Calculated properties

Calculations on PtTi2 (I4/mmm, tetragonal) with EAM (force field) yield an elastic stiffness constant C44 of 83.30 GPa, a Poisson's ratio ν_H in the Hill approximation of 0.408, a polycrystalline longitudinal sound velocity of 4.429 km/s, a polycrystalline transverse sound velocity of 1.748 km/s and an elastic-constant Debye temperature T_D of 229.7 K.

With AM05, we obtain for AlLiO6PbSn (R3, rhombohedral) an elastic stiffness constant C44 of 63.33 GPa, a highest Γ-point phonon frequency of the simulation cell of 614.5 cm⁻¹, a Poisson's ratio ν_H in the Hill approximation of 0.224, a polycrystalline longitudinal sound velocity of 5.454 km/s, a polycrystalline transverse sound velocity of 3.252 km/s and an elastic-constant Debye temperature T_D of 476.6 K.